Simulation summary

Q: What does transition-state theory with Eckart tunneling on ωB97M-V//ωB97X-D3(BJ) give for the gas-phase abstraction Al(CH3)2Cl + H → Al(CH3)2 + HCl?
A: The log10 of the high-pressure-limit rate constant (cm³ molecule⁻¹ s⁻¹) at 100 °C is -22.5, the log10 of the high-pressure-limit rate constant (cm³ molecule⁻¹ s⁻¹) at 200 °C is -20.0, the log10 of the high-pressure-limit rate constant (cm³ molecule⁻¹ s⁻¹) at 300 °C is -18.4 and the log10 of the high-pressure-limit rate constant (cm³ molecule⁻¹ s⁻¹) at 400 °C is -17.2.

Q: What does transition-state theory with Eckart tunneling on PW6B95-D3(BJ)//ωB97X-D3(BJ) give for the gas-phase addition reaction of WOCl4 with BH3 giving WH(BH2O)Cl4 (remark: not checked against measurements; may be far slower at low pressure)?
A: The log10 of the high-pressure-limit rate constant (cm³ molecule⁻¹ s⁻¹) at 100 °C is -12.7, the log10 of the high-pressure-limit rate constant (cm³ molecule⁻¹ s⁻¹) at 200 °C is -12.7, the log10 of the high-pressure-limit rate constant (cm³ molecule⁻¹ s⁻¹) at 300 °C is -12.7 and the log10 of the high-pressure-limit rate constant (cm³ molecule⁻¹ s⁻¹) at 400 °C is -12.6.

Q: What does transition-state theory with Eckart tunneling on ωB97M-V//ωB97X-D3(BJ) give for the gas-phase abstraction Pt(MeCp)(CH3)3 + H → Pt(MeCp)(CH2)(CH3)2 + H2 (remark: not checked against measurements)?
A: The log10 of the high-pressure-limit rate constant (cm³ molecule⁻¹ s⁻¹) at 100 °C is -15.1, the log10 of the high-pressure-limit rate constant (cm³ molecule⁻¹ s⁻¹) at 200 °C is -14.3, the log10 of the high-pressure-limit rate constant (cm³ molecule⁻¹ s⁻¹) at 300 °C is -13.7 and the log10 of the high-pressure-limit rate constant (cm³ molecule⁻¹ s⁻¹) at 400 °C is -13.3.

Q: What does transition-state theory with Eckart tunneling on PBE0-D3(BJ)//ωB97X-D3(BJ) give for the gas-phase oxidative addition of NH3 to Pt(CH3)2(CO)2 to form PtH(CH3)2(NH2)(CO)2 (remark: the same calculation in ωB97M-V missed its lab check on rates; may be far slower at low pressure)?
A: The log10 of the high-pressure-limit rate constant (cm³ molecule⁻¹ s⁻¹) at 100 °C is -50.8, the log10 of the high-pressure-limit rate constant (cm³ molecule⁻¹ s⁻¹) at 200 °C is -43.0, the log10 of the high-pressure-limit rate constant (cm³ molecule⁻¹ s⁻¹) at 300 °C is -37.8 and the log10 of the high-pressure-limit rate constant (cm³ molecule⁻¹ s⁻¹) at 400 °C is -34.1.

Q: What does transition-state theory with Eckart tunneling on PBE0-D3(BJ)//ωB97X-D3(BJ) give for the gas-phase reaction HfI4 + cyclo[NHSiH2NHSiH2] → Hf(NHSiH2NHSiH2I)I3 (second reactant: a molecular model of a silazane ring of two Si; surface modeled: silicon nitride) (remark: not checked against measurements; a structure keeps a stray imaginary mode; overstated, as the saddle lies below the reactants)?
A: The log10 of the high-pressure-limit rate constant (cm³ molecule⁻¹ s⁻¹) at 100 °C is -12.2, the log10 of the high-pressure-limit rate constant (cm³ molecule⁻¹ s⁻¹) at 200 °C is -12.8, the log10 of the high-pressure-limit rate constant (cm³ molecule⁻¹ s⁻¹) at 300 °C is -13.2 and the log10 of the high-pressure-limit rate constant (cm³ molecule⁻¹ s⁻¹) at 400 °C is -13.4.

Q: What does transition-state theory with Eckart tunneling on ωB97M-V//ωB97X-D3(BJ) give for the gas-phase protolysis SiH2Cl2 + HI → SiHCl2I + H2 (remark: this method missed its lab check on rates)?
A: The log10 of the high-pressure-limit rate constant (cm³ molecule⁻¹ s⁻¹) at 100 °C is -35.8, the log10 of the high-pressure-limit rate constant (cm³ molecule⁻¹ s⁻¹) at 200 °C is -30.9, the log10 of the high-pressure-limit rate constant (cm³ molecule⁻¹ s⁻¹) at 300 °C is -27.7 and the log10 of the high-pressure-limit rate constant (cm³ molecule⁻¹ s⁻¹) at 400 °C is -25.4.

Task: estimate the transition-state theory with Eckart tunneling on PBE0-D3(BJ)//ωB97X-D3(BJ) result for the gas-phase silylation Mo(CH2CHCH2)Cp(CO)2 + Si2H6 → Mo(SiH3)Cp(CO)2 + SiH3CH2CHCH2 (remark: not checked against measurements).
Answer: log10 of the high-pressure-limit rate constant (cm³ molecule⁻¹ s⁻¹) at 100 °C -40.9, log10 of the high-pressure-limit rate constant (cm³ molecule⁻¹ s⁻¹) at 200 °C -35.5, log10 of the high-pressure-limit rate constant (cm³ molecule⁻¹ s⁻¹) at 300 °C -32.0 and log10 of the high-pressure-limit rate constant (cm³ molecule⁻¹ s⁻¹) at 400 °C -29.5

Q: What does transition-state theory with Eckart tunneling on ωB97M-V//ωB97X-D3(BJ) give for SiH3N(CH3)2 + AlI3 → SiH2IN(CH3)2 + AlHI2 (gas-phase ligand exchange) (remark: not checked against measurements; the pair may be trapped as a complex)?
A: The log10 of the high-pressure-limit rate constant (cm³ molecule⁻¹ s⁻¹) at 100 °C is -19.7, the log10 of the high-pressure-limit rate constant (cm³ molecule⁻¹ s⁻¹) at 200 °C is -18.9, the log10 of the high-pressure-limit rate constant (cm³ molecule⁻¹ s⁻¹) at 300 °C is -18.3 and the log10 of the high-pressure-limit rate constant (cm³ molecule⁻¹ s⁻¹) at 400 °C is -17.9.

Task: estimate the transition-state theory with Eckart tunneling on ωB97M-V//ωB97X-D3(BJ) result for the gas-phase reaction HfCl4 + Si(OOH)(OSiH3)3 → Hf(OOSi(OSiH3)3)Cl3 + HCl (second reactant: a molecular model of a hydroperoxide; surface modeled: silica) (remark: not checked against measurements; another of the model's groups binds in the highest saddle, which may lie too low; overstated, as the saddle lies below the reactants).
Answer: log10 of the high-pressure-limit rate constant (cm³ molecule⁻¹ s⁻¹) at 100 °C -12.8, log10 of the high-pressure-limit rate constant (cm³ molecule⁻¹ s⁻¹) at 200 °C -13.5, log10 of the high-pressure-limit rate constant (cm³ molecule⁻¹ s⁻¹) at 300 °C -14.0 and log10 of the high-pressure-limit rate constant (cm³ molecule⁻¹ s⁻¹) at 400 °C -14.3

Task: estimate the transition-state theory with Eckart tunneling on ωB97M-V//ωB97X-D3(BJ) result for the gas-phase protolysis MoO2Br2 + HN(CH3)2 → MoO2(N(CH3)2)Br + HBr (remark: this method missed its lab check on rates).
Answer: log10 of the high-pressure-limit rate constant (cm³ molecule⁻¹ s⁻¹) at 100 °C -20.0, log10 of the high-pressure-limit rate constant (cm³ molecule⁻¹ s⁻¹) at 200 °C -18.9, log10 of the high-pressure-limit rate constant (cm³ molecule⁻¹ s⁻¹) at 300 °C -18.1 and log10 of the high-pressure-limit rate constant (cm³ molecule⁻¹ s⁻¹) at 400 °C -17.5

Task: estimate the transition-state theory with Eckart tunneling on ωB97M-V//ωB97X-D3(BJ) result for the gas-phase reaction Ru(dmbd)(CO)2 + Si(NH2)4 → RuH(NHSi(NH2)3)(dmbd)(CO)2 (second reactant: a molecular model of an amino group; surface modeled: silicon nitride; dmbd: 2,3-dimethylbutadiene) (remark: not checked against measurements; the pair has a much lower bound form, so the molecule may stay on the site instead; part of the path wasn't followed, so the barrier may be higher).
Answer: log10 of the high-pressure-limit rate constant (cm³ molecule⁻¹ s⁻¹) at 100 °C -25.5, log10 of the high-pressure-limit rate constant (cm³ molecule⁻¹ s⁻¹) at 200 °C -23.5, log10 of the high-pressure-limit rate constant (cm³ molecule⁻¹ s⁻¹) at 300 °C -22.2 and log10 of the high-pressure-limit rate constant (cm³ molecule⁻¹ s⁻¹) at 400 °C -21.2

Task: estimate the transition-state theory with Eckart tunneling on PW6B95-D3(BJ)//ωB97X-D3(BJ) result for the reaction BBr3(g) + Si2H6(g) → BBr2SiH3(g) + SiH3Br(g) (remark: not checked against measurements).
Answer: log10 of the high-pressure-limit rate constant (cm³ molecule⁻¹ s⁻¹) at 100 °C -32.0, log10 of the high-pressure-limit rate constant (cm³ molecule⁻¹ s⁻¹) at 200 °C -28.4, log10 of the high-pressure-limit rate constant (cm³ molecule⁻¹ s⁻¹) at 300 °C -26.0 and log10 of the high-pressure-limit rate constant (cm³ molecule⁻¹ s⁻¹) at 400 °C -24.3

Task: estimate the transition-state theory with Eckart tunneling on r2SCAN-D4//ωB97X-D3(BJ) result for the gas-phase ligand exchange Al(CH3CH(CH3)O)(CH3)2 + Si2H6 → AlH(CH3)2 + CH3CH(CH3)OSiH2SiH3 (remark: not checked against measurements; overstated, as the saddle lies below the reactants).
Answer: log10 of the high-pressure-limit rate constant (cm³ molecule⁻¹ s⁻¹) at 100 °C -18.5, log10 of the high-pressure-limit rate constant (cm³ molecule⁻¹ s⁻¹) at 200 °C -16.7, log10 of the high-pressure-limit rate constant (cm³ molecule⁻¹ s⁻¹) at 300 °C -16.1 and log10 of the high-pressure-limit rate constant (cm³ molecule⁻¹ s⁻¹) at 400 °C -16.0

Q: What does transition-state theory with Eckart tunneling on ωB97M-V//ωB97X-D3(BJ) give for the gas-phase oxidative addition of Si2H6 to Co(CO)2(NO) to form Co(SiH3)2(CO)2(NO) (remark: this method missed its lab check on rates; spin-contaminated; overstated, as the saddle lies below the reactants; may be far slower at low pressure)?
A: The log10 of the high-pressure-limit rate constant (cm³ molecule⁻¹ s⁻¹) at 100 °C is -15.8, the log10 of the high-pressure-limit rate constant (cm³ molecule⁻¹ s⁻¹) at 200 °C is -15.8, the log10 of the high-pressure-limit rate constant (cm³ molecule⁻¹ s⁻¹) at 300 °C is -15.7 and the log10 of the high-pressure-limit rate constant (cm³ molecule⁻¹ s⁻¹) at 400 °C is -15.7.

Task: estimate the transition-state theory with Eckart tunneling on ωB97M-V//ωB97X-D3(BJ) result for the gas-phase reaction HfCpCl3 + Si(OH)2(OSiH3)2 → Hf(OSi(OH)(OSiH3)2)Cl3 + CpH (second reactant: a molecular model of a geminal silanol; surface modeled: silica) (remark: not checked against measurements; another of the model's groups binds in the highest saddle, which may lie too low; part of the path wasn't followed, so the barrier may be higher).
Answer: log10 of the high-pressure-limit rate constant (cm³ molecule⁻¹ s⁻¹) at 100 °C -23.7, log10 of the high-pressure-limit rate constant (cm³ molecule⁻¹ s⁻¹) at 200 °C -22.6, log10 of the high-pressure-limit rate constant (cm³ molecule⁻¹ s⁻¹) at 300 °C -21.8 and log10 of the high-pressure-limit rate constant (cm³ molecule⁻¹ s⁻¹) at 400 °C -21.1

Task: estimate the transition-state theory with Eckart tunneling on PW6B95-D3(BJ)//ωB97X-D3(BJ) result for the gas-phase silylation WH2Cp2 + SiH4 → WH2(SiH3)Cp + CpH (remark: not checked against measurements; in ωB97M-V at 300 °C it's limited by the products' separation, so only an upper bound; a ground state's spin is unsure; needs a change of spin, so may be far slower; strong spin-orbit coupling is left out).
Answer: base-10 logarithm of the bimolecular rate constant in cm³ molecule⁻¹ s⁻¹ for the singlet path at 100 °C in the high-pressure limit -49.8, base-10 logarithm of the bimolecular rate constant in cm³ molecule⁻¹ s⁻¹ for the singlet path at 200 °C in the high-pressure limit -40.3, base-10 logarithm of the bimolecular rate constant in cm³ molecule⁻¹ s⁻¹ for the singlet path at 300 °C in the high-pressure limit -34.1 and base-10 logarithm of the bimolecular rate constant in cm³ molecule⁻¹ s⁻¹ for the singlet path at 400 °C in the high-pressure limit -29.7

Task: estimate the transition-state theory with Eckart tunneling on PW6B95-D3(BJ)//ωB97X-D3(BJ) result for Si(CH3)4 + Zn(C2H5)2 → Si(CH2CH3)(CH3)3 + Zn(C2H5)(CH3) (gas-phase ligand exchange) (remark: not checked against measurements).
Answer: log10 of the high-pressure-limit rate constant (cm³ molecule⁻¹ s⁻¹) at 100 °C -44.3, log10 of the high-pressure-limit rate constant (cm³ molecule⁻¹ s⁻¹) at 200 °C -38.3, log10 of the high-pressure-limit rate constant (cm³ molecule⁻¹ s⁻¹) at 300 °C -34.3 and log10 of the high-pressure-limit rate constant (cm³ molecule⁻¹ s⁻¹) at 400 °C -31.4

Task: estimate the transition-state theory with Eckart tunneling on PW6B95-D3(BJ)//ωB97X-D3(BJ) result for the gas-phase reaction RuO4 + SiH3NHSiH3 → RuO3(N(SiH3)2)(OH) (second reactant: a molecular model of an imide bridge; surface modeled: silicon nitride) (remark: not checked against measurements; spin-contaminated; part of the path wasn't followed, so the barrier may be higher).
Answer: log10 of the high-pressure-limit rate constant (cm³ molecule⁻¹ s⁻¹) at 100 °C -32.4, log10 of the high-pressure-limit rate constant (cm³ molecule⁻¹ s⁻¹) at 200 °C -28.7, log10 of the high-pressure-limit rate constant (cm³ molecule⁻¹ s⁻¹) at 300 °C -26.2 and log10 of the high-pressure-limit rate constant (cm³ molecule⁻¹ s⁻¹) at 400 °C -24.4

Q: What does transition-state theory with Eckart tunneling on CCSD(T)//ωB97X-D3(BJ) give for the gas-phase ligand exchange BBr3 + Al(CH3)3 → BBr2CH3 + Al(CH3)2Br (remark: not checked against measurements; overstated, as the saddle lies below the reactants; its basis overbinds saddles with such heavy atoms, so the barrier is probably too low)?
A: The log10 of the high-pressure-limit rate constant (cm³ molecule⁻¹ s⁻¹) at 100 °C is -15.9, the log10 of the high-pressure-limit rate constant (cm³ molecule⁻¹ s⁻¹) at 200 °C is -15.6, the log10 of the high-pressure-limit rate constant (cm³ molecule⁻¹ s⁻¹) at 300 °C is -15.4 and the log10 of the high-pressure-limit rate constant (cm³ molecule⁻¹ s⁻¹) at 400 °C is -15.2.

Task: estimate the transition-state theory with Eckart tunneling on PW6B95-D3(BJ)//ωB97X-D3(BJ) result for the gas-phase reaction SiCl(CH3)3 + Si(OSiH3)3 → Si(CH3)3 + SiCl(OSiH3)3 (second reactant: a molecular model of an E′ centre, which is a threefold Si with an unpaired electron; surface modeled: silica) (remark: not checked against measurements).
Answer: log10 of the high-pressure-limit rate constant (cm³ molecule⁻¹ s⁻¹) at 100 °C -23.8, log10 of the high-pressure-limit rate constant (cm³ molecule⁻¹ s⁻¹) at 200 °C -22.2, log10 of the high-pressure-limit rate constant (cm³ molecule⁻¹ s⁻¹) at 300 °C -21.1 and log10 of the high-pressure-limit rate constant (cm³ molecule⁻¹ s⁻¹) at 400 °C -20.3

Task: estimate the transition-state theory with Eckart tunneling on CCSD(T)//ωB97X-D3(BJ) result for the reaction SiCl4(g) + SiH2Cl2(g) → SiHCl2SiCl3(g) + HCl(g) (remark: not checked against measurements).
Answer: log10 of the high-pressure-limit rate constant (cm³ molecule⁻¹ s⁻¹) at 100 °C -54.7, log10 of the high-pressure-limit rate constant (cm³ molecule⁻¹ s⁻¹) at 200 °C -46.1, log10 of the high-pressure-limit rate constant (cm³ molecule⁻¹ s⁻¹) at 300 °C -40.5 and log10 of the high-pressure-limit rate constant (cm³ molecule⁻¹ s⁻¹) at 400 °C -36.5

Task: estimate the transition-state theory with Eckart tunneling on PBE0-D3(BJ)//ωB97X-D3(BJ) result for WOF4 + Al(CH3)3 → WO(CH3)F3 + Al(CH3)2F (gas-phase ligand exchange) (remark: not checked against measurements; overstated, as the saddle lies below the reactants).
Answer: log10 of the high-pressure-limit rate constant (cm³ molecule⁻¹ s⁻¹) at 100 °C -10.6, log10 of the high-pressure-limit rate constant (cm³ molecule⁻¹ s⁻¹) at 200 °C -11.5, log10 of the high-pressure-limit rate constant (cm³ molecule⁻¹ s⁻¹) at 300 °C -12.1 and log10 of the high-pressure-limit rate constant (cm³ molecule⁻¹ s⁻¹) at 400 °C -12.4

Q: What does transition-state theory with Eckart tunneling on PW6B95-D3(BJ)//ωB97X-D3(BJ) give for the gas-phase abstraction MoH2Cp2 + CH3 → MoHCp2 + CH4 (remark: not checked against measurements)?
A: The log10 of the high-pressure-limit rate constant (cm³ molecule⁻¹ s⁻¹) at 100 °C is -12.6, the log10 of the high-pressure-limit rate constant (cm³ molecule⁻¹ s⁻¹) at 200 °C is -12.4, the log10 of the high-pressure-limit rate constant (cm³ molecule⁻¹ s⁻¹) at 300 °C is -12.3 and the log10 of the high-pressure-limit rate constant (cm³ molecule⁻¹ s⁻¹) at 400 °C is -12.3.

Task: estimate the transition-state theory with Eckart tunneling on CCSD(T)//ωB97X-D3(BJ) result for the bimolecular gas-phase insertion step SiCl2 + SiCl(CH3)3 → CH3Si(CH3)2SiCl3 (remark: the same calculation in ωB97M-V missed its lab check on rates; may be far slower at low pressure).
Answer: log10 of the high-pressure-limit rate constant (cm³ molecule⁻¹ s⁻¹) at 100 °C -23.5, log10 of the high-pressure-limit rate constant (cm³ molecule⁻¹ s⁻¹) at 200 °C -21.8, log10 of the high-pressure-limit rate constant (cm³ molecule⁻¹ s⁻¹) at 300 °C -20.6 and log10 of the high-pressure-limit rate constant (cm³ molecule⁻¹ s⁻¹) at 400 °C -19.7